Task: estimate the perturbation theory (r2SCAN) result for BeCdSe$_2$ (Pna2$_1$, No. 33).
Answer: electronic permittivity, as AMSET was given it 6.1

Q: What does vdW-DF-cx give for Ge$_5$Te$_6$ (R-3m, No. 166)?
A: The density is 6.41 g/cm³, the energy above competing phases is 8 meV/atom and the states at Fermi level is 0.56 per eV per atom.

Task: estimate the r2SCAN+rVV10 result for NbBr$_4$ (C2/m, No. 12).
Answer: density 4.76 g/cm³, energy above competing phases -13 meV/atom and cohesive energy 3.57 eV/atom
Measurements on NbBr4 (phase not stated) find a density of 4.72 g/cm³.

Q: What does r2SCAN give for FeMnNiO$_4$(110) (Imma, No. 74)?
A: The surface energy is 1.19 J/m².

Task: estimate the HSE06 result for In2WO6 (P42/mnm).
Answer: calculated least direct gap 3.12 eV, calculated band gap with spin-orbit coupling 3.11 eV, density 7.66 g/cm³ and energy above competing phases 56 meV/atom

Q: What does HSE06 with independent particles, at long wavelengths give for CuAu-ordered Ga$_{0.5}$Al$_{0.5}$As (P-4m2, No. 115) (wavelength: 589)?
A: The long-wave refractive index by independent particles on HSE06's bands is 2.97 and the long-wave birefringence by independent particles on HSE06's bands is 0.002.

Task: estimate the ensemble Monte Carlo (on r2SCAN's valleys corrected by HSE06) result for BiInSe3 (R3m).
Answer: mean velocity of electrons over their first 50 nm at 100 kV/cm 1.12 10⁷ cm/s and drift velocity of electrons at 100 kV/cm 0.65 10⁷ cm/s

Q: What does r2SCAN give for Ga$_2$Te$_3$ (Imm2, No. 44)?
A: The bulk modulus is 26 GPa.

Task: estimate the r2SCAN+U result for SnTiO$_4$ (P-42$_1$m, No. 113).
Answer: bulk modulus 220 GPa

Q: What does r2SCAN give for SnRuMg$_2$ (P6$_3$/mmc, No. 194)?
A: The energy of formation is -0.18 eV per atom.

Q: What does r2SCAN give for ZnNa$_2$Br$_4$(100) (Pnma, No. 62)?
A: The surface energy is 0.18 J/m².

Task: estimate the r2SCAN result for Sc3ZrN4 (Cmmm).
Answer: spin polarisation of the current, negative for the minority spin 0.00 %, lowest plasma frequency of any direction 4.92 eV, highest plasma frequency of any direction 5.15 eV, resistivity times mean free path 16.7 10⁻¹⁶ Ω m², resistivity times mean free path, along the best axis 16.2 10⁻¹⁶ Ω m² and resistivity times mean free path, along the worst axis 17.7 10⁻¹⁶ Ω m²

Task: estimate the Boltzmann equation in r2SCAN+U result for FeCr2O4 (I41/amd) (remark: without scattering by spins).
Answer: ratio of the best direction's lattice thermal conductivity to the worst's at 300 K by the Boltzmann equation in r2SCAN+U 1.04, lattice thermal conductivity in its worst direction at 300 K by the Boltzmann equation in r2SCAN+U 18.72 W/(m K) and mean lattice thermal conductivity in r2SCAN+U at 300 K 19.2 W/(m K)
As measured, FeCr2O4 (chromite, Fd-3m) has a thermal conductivity of 2.52 W/(m K) (polycrystal, 298 K).

Q: What does r2SCAN+rVV10 give for MgBaTe$_2$ (Pnma, No. 62)?
A: The bulk modulus is 34 GPa.

Q: What does r2SCAN give for the (111) surface of LaHgSn2 (P4/mmm)?
A: The surface energy is 0.61 J/m².

Task: estimate the B3LYP, of the electrons alone, at long wavelengths result for SnZr$_2$O$_6$ (P-31m, No. 162).
Answer: birefringence 0.178 and refractive index 2.096

Task: estimate the r2SCAN result for the (100) surface of HfTi3N (Pm).
Answer: surface energy 2.06 J/m²

Q: What does r2SCAN give for Be$_3$ZnSe$_4$ (P-43m, No. 215)?
A: The energy of formation is -0.89 eV per atom.

Task: estimate the r2SCAN result for A15 Mo$_3$Si (Pm-3n, No. 223).
Answer: London penetration depth without defects in r2SCAN, with any correction for spin-orbit coupling 40 nm, coherence length without defects in r2SCAN, with any correction for spin-orbit coupling 821 nm, product of λ and the phonons' mean square energy in r2SCAN, with any correction for spin-orbit coupling 307 meV² and logarithmic mean energy of the phonons that couple in r2SCAN, with any correction for spin-orbit coupling 25.1 meV

Task: estimate the r2SCAN result for Co$_{12}$YB$_6$ (R-3m, No. 166).
Answer: bulk modulus 215 GPa

Q: What does HSE06 give for InLaO (P4/nmm, No. 129)?
A: The density is 6.02 g/cm³ and the energy above competing phases is 90 meV/atom.

Q: What does r2SCAN give for ordered Zr$_{0.5}$Ti$_{0.5}$C (R-3m, No. 166)?
A: The net moment is 0.00 μB per atom.

Q: What does r2SCAN give for V$_2$Cr$_2$MgSe$_8$ (Imm2, No. 44)?
A: The largest atomic moment is 2.87 μB, the magnetisation is 0.33 T and the lead of parallel spins over the best other order is 22 meV per magnetic atom.

Task: estimate the r2SCAN result for AlY$_2$Te (Cmcm, No. 63).
Answer: bulk modulus 65 GPa